Computed values

We ran r²SCAN on r²SCAN+rVV10 geometries on a Cl atom (in Cl2Ti; bonded to Ti, and to Mo of the surface) of the adsorbed product of the step TiCl3* → TiCl2* + Cl* (earlier: TiCl4 dissociates at its bond to Cl) on bare Mo(110) (coverage 0.89 per nm²) (remark: the product may have lower forms) and found that its ground-state partial charge on Cl from Bader analysis is -0.68 e, its Bader charge of Cl with the core hole (hole charge included) is -0.09 e and its screening electrons gained by the adsorbate with the core hole (Bader count, which overstates charge transfer) is 0.65.
When a Cl atom (bonded to 3 Ru of the surface) of the adsorbed product of the step BCl3 → BCl2* + Cl* on bare Ru(0001) (coverage 0.99 per nm²) is calculated with r²SCAN on r²SCAN+rVV10 geometries (remark: the product may have lower forms), the ground-state partial charge on Cl from Bader analysis is -0.45 e, the Bader charge of Cl with the core hole (hole charge included) is -0.02 e and the screening electrons gained by the adsorbate with the core hole (Bader count, which overstates charge transfer) is 0.64.
We ran r²SCAN on r²SCAN+rVV10 geometries on a Cl atom (bonded to Ta, and to Ni of the surface; Cl-Ta 2.44 Å, Cl-surface Ni 2.31 Å) of intact adsorbed TaCl5 on clean NiSi(010) (Pnma setting, b the shortest axis) (coverage 0.89 per nm²) (remark: the thin slab distorts; the surface is metastable, as it has a lower form; at best metastable, as a reacted form is lower) and found that its ground-state partial charge on Cl from Bader analysis is -0.57 e, its Bader charge of Cl with the core hole (hole charge included) is -0.02 e and its screening electrons gained by the adsorbate with the core hole (Bader count, which overstates charge transfer) is 0.69.
We ran r²SCAN on r²SCAN+rVV10 geometries on a Cl atom (bonded to Ti) of intact adsorbed TiCl4 on bare α-Al2O3(0001) (coverage 0.73 per nm²) (remark: partly dissociated, with a bond stretched by over 18%) and found that its ground-state partial charge on Cl from Bader analysis is -0.51 e, its Bader charge of Cl with the core hole (hole charge included) is 0.06 e and its screening electrons gained by the adsorbate with the core hole (Bader count, which overstates charge transfer) is 0.29.
When a Cl atom (in AlCl3HHfO2; bonded to Hf; one of 2 alike) of the adsorbed product of the step Al-O-H* + HfCl4 → Al-O-HfCl3* + HCl (earlier: AlMe3 monomer binds at O-H and loses Me as CH4, then H2O replaces the grafted group's Me with OH, releasing CH4 (twice)) on (101) face of alpha-cristobalite SiO₂ carrying 4.9 hydroxyls per square nanometre as single silanols (coverage 0.61 per nm²) is calculated with r²SCAN on r²SCAN+rVV10 geometries (remark: the product may have lower forms), the ground-state partial charge on Cl from Bader analysis is -0.63 e, the Bader charge of Cl with the core hole (hole charge included) is 0.09 e, the screening electrons gained by the adsorbate with the core hole (Bader count, which overstates charge transfer) is 0.08 and the full span of initial-state Cl 2p3/2 XPS shifts within the set of like atoms (highest − lowest) is 0.12 eV.
When a Cl atom (bonded to Ga, and to Zn of the surface) of intact adsorbed GaCl3 on clean amorphous InGaZnO₄ (coverage 0.86 per nm²) is calculated with r²SCAN on r²SCAN+rVV10 geometries (remark: one small patch, and a learned potential made the glass; partly dissociated, with a bond stretched by over 18%), the ground-state partial charge on Cl from Bader analysis is -0.60 e, the Bader charge of Cl with the core hole (hole charge included) is 0.06 e and the screening electrons gained by the adsorbate with the core hole (Bader count, which overstates charge transfer) is 0.26.
We ran r²SCAN on r²SCAN+rVV10 geometries on a Cl atom (bonded to B; accepting an H bond from O; one of 2 alike) of intact adsorbed BCl3 on amorphous HfO₂ with 6.7 OH groups/nm² (coverage 0.84 per nm²) (remark: one small patch, and a learned potential made the glass; a bond of the surface opens) and found that its ground-state partial charge on Cl from Bader analysis is -0.73 e, its Bader charge of Cl with the core hole (hole charge included) is 0.03 e and its screening electrons gained by the adsorbate with the core hole (Bader count, which overstates charge transfer) is 0.15.
When a surface Cl atom (bonded to Si of the adsorbate; 3.6 Å above the adsorbate-free surface's top heavy atom) beside reacted Si2H6 (split into ClH3Si (with Cl from the slab, with no bond to the surface) and SiH3 (on Si)) on Cl/Si(100)-(2×1) (1 ML, one Cl per dimer atom) (coverage 0.85 per nm²) is calculated with r²SCAN on r²SCAN+rVV10 geometries (remark: other products may be lower), the ground-state partial charge on Cl from Bader analysis is -0.77 e and the Bader charge of Cl with the core hole (hole charge included) is 0.04 e.
We ran r²SCAN on r²SCAN+rVV10 geometries on a Cl atom (in Cl3Ge; bonded to Ge; one of 3 alike) of reacted GeCl4 (split into Cl3Ge (on Ge) and Cl (on Si)) on hydrogen-passivated Si₀.₅Ge₀.₅(100)-2×1 surface (one H on each dimer atom) (coverage 0.82 per nm²) (remark: one random arrangement of the alloy; other products may be lower) and found that its ground-state partial charge on Cl from Bader analysis is -0.52 e, its Bader charge of Cl with the core hole (hole charge included) is 0.11 e, its screening electrons gained by the adsorbate with the core hole (Bader count, which overstates charge transfer) is 0.33 and its full span of initial-state Cl 2p3/2 XPS shifts within the set of like atoms (highest − lowest) is 0.11 eV.
When a Cl atom (bonded to Ir of the surface) of reacted WCl6 (split into Cl5W (on Ir and O) and Cl (on Ir)) on Ir(111), with a quarter layer of O in fcc hollows (2×2) (coverage 0.98 per nm²) is calculated with r²SCAN on r²SCAN+rVV10 geometries (remark: other products may be lower), the ground-state partial charge on Cl from Bader analysis is -0.38 e, the Bader charge of Cl with the core hole (hole charge included) is 0.07 e and the screening electrons gained by the adsorbate with the core hole (Bader count, which overstates charge transfer) is 0.67.